Compound, Symmetry, Case, Theory, Remark, Result
rocksalt PbSe, -, Ru-on-Pb substitution, DD-RSH-CAM, this method missed its lab check on levels, zero phonon line (hole capture at charge 0) 0.27 eV; relaxation energy (hole capture at charge 0) 0.16 eV
CdTe, -, Ru-on-Cd substitution, HSE06 hybrid DFT, -, zero phonon line (hole capture at charge -1) 0.99 eV; relaxation energy (hole capture at charge -1) 0.14 eV; emission peak if radiative (hole capture at charge -1) 0.85 eV; emission width at 300 K (hole capture at charge -1) 0.20 eV
Zn4SeS3, P-43m, "B-on-S substitution, ordered phase of the alloy", DD-RSH-CAM, -, zero phonon line (electron capture at charge 0) 1.91 eV; relaxation energy (electron capture at charge 0) 0.53 eV; mean phonon energy (electron capture at charge 0) 28 meV; lower bound on the Huang Rhys factor (electron capture at charge 0) 19.2; classical barrier to nonradiative capture (electron capture at charge 0) 0.89 eV; emission peak if radiative (electron capture at charge 0) 1.38 eV
zinc-blende AlP, F-43m, Bi on P's site, DD-RSH-CAM, -, zero phonon line (electron capture at charge +1) 2.13 eV; relaxation energy (electron capture at charge +1) 0.35 eV; mean phonon energy (electron capture at charge +1) 43 meV; lower bound on the Huang Rhys factor (electron capture at charge +1) 8.1; classical barrier to nonradiative capture (electron capture at charge +1) 2.30 eV; emission peak if radiative (electron capture at charge +1) 1.79 eV
Al7BN8, Cm, "Pt-on-Al substitution, atomically ordered alloy, substitution at the 4b Wyckoff site, 4 neighbouring N atoms, average site–N distance 1.90 Å", DD-RSH-CAM, -, zero phonon line (hole capture at charge -1) 3.09 eV; relaxation energy (hole capture at charge -1) 1.14 eV; mean phonon energy (hole capture at charge -1) 51 meV; lower bound on the Huang Rhys factor (hole capture at charge -1) 22.2; classical barrier to nonradiative capture (hole capture at charge -1) 0.84 eV; emission peak if radiative (hole capture at charge -1) 1.95 eV
MgZnO2, Pmc2_1, "Be-on-Mg substitution, ordered phase of the alloy", r²SCAN with HSE06 band edges + a polaron self-interaction correction, -, zero phonon line (electron capture at charge +1) 3.48 eV; relaxation energy (electron capture at charge +1) 1.23 eV; mean phonon energy (electron capture at charge +1) 43 meV; lower bound on the Huang Rhys factor (electron capture at charge +1) 28.6; classical barrier to nonradiative capture (electron capture at charge +1) 1.03 eV; emission width at 300 K (electron capture at charge +1) 0.66 eV
alpha-GeTe, R3m, Re-on-Ge substitution, DD-RSH-CAM, a charge may not be stable; this method missed its lab check on levels, zero phonon line (hole capture at charge 0) 0.27 eV; relaxation energy (hole capture at charge 0) 0.09 eV; emission peak if radiative (hole capture at charge 0) 0.18 eV; emission width at 300 K (hole capture at charge 0) 0.16 eV
GaAl3P4, P-43m, "Au on Ga's site, an ordered alloy", HSE06 hybrid DFT, -, zero phonon line (hole capture at charge -2) 1.34 eV; relaxation energy (hole capture at charge -2) 0.19 eV; mean phonon energy (hole capture at charge -2) 38 meV; lower bound on the Huang Rhys factor (hole capture at charge -2) 5.1; classical barrier to nonradiative capture (hole capture at charge -2) 1.71 eV; emission peak if radiative (hole capture at charge -2) 1.15 eV
HfSiO4, I41/amd, Ce on Hf's site, DD-RSH-CAM, not checked against measurements, zero phonon line (hole capture at charge -1) 4.98 eV; relaxation energy (hole capture at charge -1) 1.08 eV; mean phonon energy (hole capture at charge -1) 89 meV; lower bound on the Huang Rhys factor (hole capture at charge -1) 12.2; classical barrier to nonradiative capture (hole capture at charge -1) 3.50 eV; emission peak if radiative (hole capture at charge -1) 3.90 eV
InAl3As4, P-43m, "Mo-on-In substitution, ordered phase of the alloy", DD-RSH-CAM, -, zero phonon line (electron capture at charge +1) 1.22 eV; relaxation energy (electron capture at charge +1) 0.22 eV; mean phonon energy (electron capture at charge +1) 28 meV; lower bound on the Huang Rhys factor (electron capture at charge +1) 8.0; classical barrier to nonradiative capture (electron capture at charge +1) 1.12 eV; emission peak if radiative (electron capture at charge +1) 1.00 eV
Ge4SeS3, P-1, "C-on-S substitution, ordered alloy, Wyckoff position 2i, coordinated by 3 Ge at an average distance of 2.43 Å", DD-RSH-CAM, a charge may not be stable, zero phonon line (electron capture at charge -1) 1.09 eV; relaxation energy (electron capture at charge -1) 0.25 eV; mean phonon energy (electron capture at charge -1) 31 meV; lower bound on the Huang Rhys factor (electron capture at charge -1) 8.2; classical barrier to nonradiative capture (electron capture at charge -1) 0.69 eV; emission peak if radiative (electron capture at charge -1) 0.83 eV
AlSb, -, Pt-on-Al substitution, r²SCAN+rVV10 with HSE06 band edges, -, zero phonon line (electron capture at charge 0) 0.92 eV; relaxation energy (electron capture at charge 0) 0.15 eV; mean phonon energy (electron capture at charge 0) 23 meV; lower bound on the Huang Rhys factor (electron capture at charge 0) 6.3; classical barrier to nonradiative capture (electron capture at charge 0) 1.01 eV; emission width at 300 K (electron capture at charge 0) 0.21 eV
Si2CN4, Aea2, Ru-on-Si substitution, r²SCAN with HSE06 band edges, -, zero phonon line (hole capture at charge -1) 2.93 eV; relaxation energy (hole capture at charge -1) 1.00 eV; mean phonon energy (hole capture at charge -1) 79 meV; classical barrier to nonradiative capture (hole capture at charge -1) 0.92 eV; emission width at 300 K (hole capture at charge -1) 0.69 eV
ZrSiO4, I41/amd, Na on Zr's site, r²SCAN with HSE06 band edges + a polaron self-interaction correction, an unsure finite-size correction; a charge may not be stable, zero phonon line (electron capture at charge -2) 4.54 eV; relaxation energy (electron capture at charge -2) 1.22 eV; mean phonon energy (electron capture at charge -2) 81 meV; lower bound on the Huang Rhys factor (electron capture at charge -2) 15.1; classical barrier to nonradiative capture (electron capture at charge -2) 2.25 eV; emission width at 300 K (electron capture at charge -2) 0.78 eV
MgZnSe2, P-4m2, "Ge-on-Mg substitution, ordered phase of the alloy", HSE06 hybrid DFT, a charge may not be stable, zero phonon line (electron capture at charge +2) 1.53 eV; relaxation energy (electron capture at charge +2) 0.68 eV; mean phonon energy (electron capture at charge +2) 25 meV; lower bound on the Huang Rhys factor (electron capture at charge +2) 26.9; classical barrier to nonradiative capture (electron capture at charge +2) 0.27 eV; emission peak if radiative (electron capture at charge +2) 0.86 eV
zincblende ZnS, F-43m, Fe interstitial, HSE06 hybrid DFT, a lower state may be missing; this method missed its lab check on levels, zero phonon line (electron capture at charge +2) 1.90 eV; relaxation energy (electron capture at charge +2) 0.38 eV; mean phonon energy (electron capture at charge +2) 34 meV; lower bound on the Huang Rhys factor (electron capture at charge +2) 11.2; classical barrier to nonradiative capture (electron capture at charge +2) 1.52 eV; emission peak if radiative (electron capture at charge +2) 1.52 eV